| compound | space group | theory | result |
|---|---|---|---|
| CuHgPaTe3 | P21/m | r2SCAN+rVV10 | average volume per atom 32 Å^3/atom |
| Sr2Zn15Ga2 | R-3m | r2SCAN | spectral width of the hyperbolic regime 0.00 eV; ⟨ε2^inter⟩ (800–2500 nm) 67 |
| K3NaMgCl6 | R-3c | r2SCAN+rVV10 shifted to the HSE06 gap | refractive index at 589 nm (E ⊥ c) 1.62; refractive index n in the crystallographic c direction at λ = 589 nm 1.63 |
| Sr3Ca4Ag | P4/mmm | r2SCAN | mass density 2.58 g/cm3 |
| Tb3Ga2 | I4/mcm | r2SCAN | average partial charge on terbium by Bader partitioning 1.28 e; average partial charge on gallium by Bader partitioning -1.92 e |
| La2Ni3IrSi4 | P-4m2 | r2SCAN | logarithmic derivative of the magnetic moment with respect to volume 3.62; bulk modulus 136 GPa |
| Ti8VSi2 | C2/m | r2SCAN | heat of formation -0.3 eV per atom |
| Ba5Ge3 | P4/ncc | r2SCAN | Re εr at 633 nm wavelength 8.4; imaginary dielectric function ε2(633 nm) 15 |